Calculated properties

compound & system & functional & remark & result \\
\hline
gas-phase reaction Si2Cl6 + NH3 → Si(SiCl3)Cl2(NH2) + HCl & - & ωB97M-V//PBE0-D3(BJ) & - & reaction enthalpy ΔH$_{r}$ at T = 298 K 20.1 kJ mol⁻¹; reaction Gibbs free energy at 298 K and 1 bar 14 kJ mol⁻¹; reaction Gibbs free energy at 500 K and 1 bar 10 kJ mol⁻¹; reaction Gibbs free energy at 700 K and 1 bar 5 kJ mol⁻¹ \\
the gas-phase reaction Cd(OEt)2 → CdH(OEt) + MeCHO & - & CCSD(T)//PBE0-D3(BJ) & not checked against measurements & reaction enthalpy ΔH$_{r}$ at T = 298 K 50.6 kJ mol⁻¹ \\
gas-phase oxidative addition Rh(MeCp) + NH3 → RhH(MeCp)(NH2) & - & CCSD(T)//ωB97X-D3(BJ) & the same calculation in ωB97M-V missed its lab check on transition metals' reaction enthalpies & enthalpy change of the reaction at 298 K -154.2 kJ mol⁻¹ \\
gas-phase reaction MoOF4 + Si(NH2)(OSiH3)3 → Mo(OSi(OSiH3)3)(NH2)F4 & second reactant: a molecular model of an amino group on oxide; surface modeled: silicon oxynitride & PW6B95-D3(BJ)//ωB97X-D3(BJ) & not checked against measurements & enthalpy change of the reaction at 298 K -30.2 kJ mol⁻¹ \\
gas-phase reaction (CH3)3CNH2 → CH3C(CH3)CH3 + NH2 & - & r²SCAN+rVV10//PBE0-D3(BJ) & not checked against measurements & reaction enthalpy Δ$_{r}$H at T = 298 K 320.0 kJ mol⁻¹ \\
the gas-phase oxidative addition PtCl2(CO) + SiH2Cl2 → PtH(SiHCl2)Cl2(CO) & - & r²SCAN-D4//ωB97X-D3(BJ) & the same calculation in ωB97M-V missed its lab check on transition metals' reaction enthalpies; a species has a lower, rearranged form & enthalpy change of the reaction at 298 K -131.8 kJ mol⁻¹ \\
the gas-phase oxidative addition Pt(CH3)2 + HCl → PtH(CH3)2Cl & - & r²SCAN-D4//ωB97X-D3(BJ) & the same calculation in ωB97M-V missed its lab check on transition metals' reaction enthalpies & enthalpy change of the reaction at 298 K -110.2 kJ mol⁻¹ \\
the gas-phase reaction Ti(NEtMe)(OMe)3 → Ti(NHMe)(OMe)3 + C2H4 & - & ωB97M-V//PBE0-D3(BJ) & not checked against measurements & reaction enthalpy ΔH$_{r}$ at T = 298 K 83.5 kJ mol⁻¹; reaction Gibbs free energy at 298 K and 1 bar 32 kJ mol⁻¹; reaction Gibbs free energy at 500 K and 1 bar -4 kJ mol⁻¹; reaction Gibbs free energy at 700 K and 1 bar -40 kJ mol⁻¹ \\
gas-phase reaction Al(CH3CH(CH2)CH3)2(EtCp) → Al(CH3CH(CH2)CH3)2 + EtCp & - & r²SCAN-D4//PBE0-D3(BJ) & not checked against measurements & reaction enthalpy Δ$_{r}$H at T = 298 K 314.3 kJ mol⁻¹ \\
vapor-phase oxidative addition (OA) step Ru(C$_{6}$H$_{6}$) + CH$_{3}$OH → RuH(C$_{6}$H$_{6}$)(CH$_{3}$O) & - & ωB97M-V//ωB97X-D3(BJ) (ωB97X-V for some structures) & this method missed its lab check on transition metals' reaction enthalpies & enthalpy change of the reaction at 298 K -143.6 kJ mol⁻¹; reaction Gibbs free energy (T = 100 °C, p = 1 bar) -80.6 kJ mol⁻¹; reaction Gibbs free energy (T = 200 °C, p = 1 bar) -63.1 kJ mol⁻¹; reaction Gibbs free energy (T = 300 °C, p = 1 bar) -45.8 kJ mol⁻¹; reaction Gibbs free energy (T = 400 °C, p = 1 bar) -28.5 kJ mol⁻¹ \\
gas-phase reaction Al(N(CH3)2)Cl2 → Al(CH3NCH2)Cl2 + H & - & ωB97M-V//PBE0-D3(BJ) & not checked against measurements & reaction enthalpy Δ$_{r}$H at T = 298 K 383.5 kJ mol⁻¹ \\
gas-phase reaction IrF3 + SiH4 → IrHF2 + SiH3F & - & r²SCAN-D4//PBE0-D3(BJ) & not checked against measurements & reaction enthalpy ΔH$_{r}$ at T = 298 K -206.8 kJ mol⁻¹ \\